First-principles data

the insertion of SiH(SiH3) into H3Si-SiH3; CCSD(T) at the basis limit; insertion barrier: 4.30 kJ/mol; reaction energy: -238.48 kJ/mol; singlet-triplet gap of the attacker: 64.17 kJ/mol
oxygen on Cu(111); BEEF-vdW (VASP); O adsorption energy at 1/4 ML: -1.40 eV; O adsorption energy from 1/4 to 1/2 ML: -0.0895 eV; O adsorption energy from 1/2 to 1 ML: 1.27 eV; change in work function at 1/4 ML: 1.07 eV; upright O vibration at 1/4 ML: 442 cm⁻¹